low-cristobalite SiO₂(101) carrying 4.9 single silanol (≡Si–OH) sites per nm², etch step (*O)SiF3 + HCl(g) + NH3(g) → *OH + NH3(g) + SiClF3(g) (HCl breaking the last Si-O back bond, with NH3 as the proton's relay; once the site has reacted with 2 HF), supercell cross-section 1.63 nm² by r2SCAN+rVV10 (remark: the saddle covers only a later part of the step) → zero-point energy difference, transition state minus isolated reactants 0.20 eV
HCO adsorbed on the Mo(110) surface with 2.3 preadsorbed acetylacetonate ligands per nm², 1.75 nm² cell, acac: acetylacetonate by r2SCAN+rVV10//rev-vdW-DF2 (remark: the same calculation in rev-vdW-DF2 missed its lab check on clean surfaces; the layer rearranges into a higher form than its reference, and a lower one may exist; the layer has a lower arrangement that the search missed; the clean surface's cell may differ in width) → change in adsorption energy relative to the clean surface (positive = weaker binding) 0.45 eV
prereactive complex in the gas-phase abstraction reaction of HfCl₄ with GeH₃ forming HfCl₃ and GeH₃Cl, 2S+1 = 2 by ωB97X-D3(BJ) → ΔS with respect to the free reactants at 298 K and 1 bar -135.4 J/(mol K), hafnium–germanium interatomic distance for the additional bond joining the reactants 3.06 Å, MBO(Hf–Ge) for the additional bond between reactants 1 and 2 0.32, Hirshfeld partial charge summed over the first reactant's atoms -0.10 e, N_α − N_β on the first reactant fragment 0.34
amorphous gallium-zinc oxide (2:1 Ga:Zn), O atom (bonded to 1 Ga and 2 Zn; 2.39 Å from the defect) at interstitial H (charge -1; as H on metal; nearest metals Ga at 1.7 Å, Ga at 1.8 Å, Zn at 2.7 Å, Zn at 3.0 Å and Ga at 3.1 Å) by r2SCAN (remark: such values missed their lab check; a learned potential made the glass; usually not the lowest form at this charge) → ¹⁷O C_Q 4.26 MHz, electric-field-gradient (EFG) asymmetry η 0.50
supported Rh_6 cluster on bare m-WO₃(001), adsorption only, no surface reaction by r2SCAN+rVV10 (remark: this method missed its lab check; may include a change of the surface itself; the flat form isn't level) → energy of the non-flat (heaped or upright) geometry referenced to the flat-lying geometry -2.31 eV
amorphous SiCN:H dielectric whose H atomic fraction is 21% (represented by Si₄₆N₃₂C₂₆H₂₈), one Ne atom, at one cell's bottleneck, in a ring of 10 Si, 7 C and 3 N atoms, centred 1.83 Å from the nearest atom of the undisturbed glass, closest contact Ne to H 1.97 Å by transition-state theory on r2SCAN+rVV10 (remark: not checked against measurements; the glass is a bond-switching model; uncertain by an order of magnitude or more; a real film may be far more permeable) → base-10 logarithm of the gas permeability of that cell in mol/(m·s·Pa) at 25 °C in the dilute limit -17.9, base-10 logarithm of the gas permeability of that cell in mol/(m·s·Pa) at 200 °C in the dilute limit -16.3, base-10 logarithm of the gas permeability of that cell in mol/(m·s·Pa) at 400 °C in the dilute limit -15.5
amorphous phase of In-Ga-Zn-O with 10:1:1 cation stoichiometry, In atom (neighbours O at 2.05, 2.09, 2.11, 2.16 and 2.24 Å; nearest metal In at 3.13 Å; 3.68 Å from the defect) at an O vacancy (charge +2; the missing O was bonded to 3 In and 1 Ga; nearest metals Ga at 2.0 Å, In at 2.3 Å, In at 2.4 Å, In at 2.9 Å and In at 3.5 Å) by r2SCAN (remark: not checked against measurements; a learned potential made the glass; includes a lasting rearrangement of the glass; without the cell's charged background, about 0.2 eV higher per unit of positive charge; with the core hole its sign may differ) → initial-state contribution to the In 1s binding energy shift from the average over In atoms in the defect-free film 0.00 eV, initial-state In 1s core-level binding energy shift relative to the same atom in the defect-free structure -0.40 eV
amorphous LaAlO₃ network, one Kr atom, lowest-energy interstitial site of one cell, centre 2.32 Å from the nearest pristine host atom, shortest contact with the host Kr···O 2.80 Å by PBE0-D3(BJ) on r2SCAN+rVV10 geometries (remark: not checked against measurements; a learned potential made the glass; the energy may include a settling of the glass) → solution energy (relative to the free gas, negative if bound) 0.78 eV
amorphous form of Ga₂O₃, O atom (of those within 4 Å) whose 1s level changes most at an O vacancy (charge +2) by r2SCAN ΔSCF (remark: not checked against measurements; a learned potential made the glass; some sites aren't minima in HSE06; some sites include a lasting rearrangement of the glass) → 1-sigma scatter of the oxygen 1s core-electron binding energy shift (ΔCEBE) across 39 sites 0.48 eV
Al(acac)Cl2 adsorbed on Al-terminated Ni2Al3(10-11), acac: acetylacetonate by detailed balance with unit sticking on rev-vdW-DF2 (remark: this method missed its lab check on binding energies) → common logarithm of the desorption rate coefficient k_des in s⁻¹ at 200 °C -10.5, common logarithm of the desorption rate coefficient k_des in s⁻¹ at 300 °C -5.3, common logarithm of the desorption rate coefficient k_des in s⁻¹ at 400 °C -1.7
H/c-TaN(100) (cubic phase) with 1.3 H atoms nm⁻² adsorbed on the originally clean surface, reaction H(g) → H(surface), 0.77 nm^2 surface supercell by rev-vdW-DF2//r2SCAN+rVV10 (remark: not checked against measurements; the starting surface has a lower form) → average reaction energy from zero to this coverage -2.77 eV
amorphous indium-gallium oxide (1:5 In:Ga), Ga atom (neighbours O at 1.79, 1.79, 1.87 and 1.94 Å; nearest metal Ga at 2.69 Å; 2.29 Å from the defect) at interstitial H (charge +1; as a hydroxyl; nearest metals Ga at 2.3 Å, Ga at 2.5 Å, In at 2.5 Å, Ga at 2.6 Å and Ga at 3.0 Å) by r2SCAN (remark: not checked against measurements; a learned potential made the glass; without the cell's charged background, about 0.2 eV higher per unit of positive charge; with the core hole its sign may differ) → initial-state contribution to the Ga 1s binding energy shift from the average over Ga atoms in the defect-free film -0.03 eV, initial-state Ga 1s core-level binding energy shift relative to the same atom in the defect-free structure 0.66 eV
gaseous W(OH), name: hydroxotungsten by binary-encounter-Bethe (BEB) theory on G0W0 levels//ωB97X-D3(BJ) (remark: not checked against measurements; a ground state's spin is unsure) → electron collisional ionisation rate coefficient in a Maxwellian plasma with kT_e = 2 eV 1.4e-15 m³/s, electron collisional ionisation rate coefficient in a Maxwellian plasma with kT_e = 3 eV 6.8e-15 m³/s, electron collisional ionisation rate coefficient in a Maxwellian plasma with kT_e = 5 eV 2.7e-14 m³/s, electron collisional ionisation rate coefficient in a Maxwellian plasma with kT_e = 10 eV 9.4e-14 m³/s
Co (P63/mmc), in uniaxial strain normal to (0001), lateral lattice held by PBEsol (remark: not checked against measurements; approximate; only a few wavevectors were tested) → Cauchy stress at the first lattice instability (soft-phonon type) 32.0 GPa, nominal tensile strain at the onset of instability 10.7 %
hafnium zirconate (Pc), N at an interstitial site (Nᵢ), overall spin moment 0 μB when the defect charge is +5, 1 μB when it is +4, metastable arrangement when it is +4 by r2SCAN (remark: a lower electronic state was found; one charge is never the lowest (negative U); an unsure charge correction; one charge would lose its carrier to a band; a lower structure may be missing; from an extrapolated curve; such values missed their lab check) → Franck–Condon shift d_FC in charge state +4, from the geometry of charge state +5 4.55 eV
wurtzite AlN (P63mc), C on N's site next to Sc on Al's site, charge +3, C1 symmetry, local vibrational mode: the only one, mainly a stretch of N-C by r2SCAN → harmonic isotope shift ν(¹³C) − ν(¹²C) for substitution of the defect C atom -25.3 1/cm, harmonic ¹⁴N → ¹⁵N isotope shift for an N atom 1.38 Å from the defect C atom -15.9 1/cm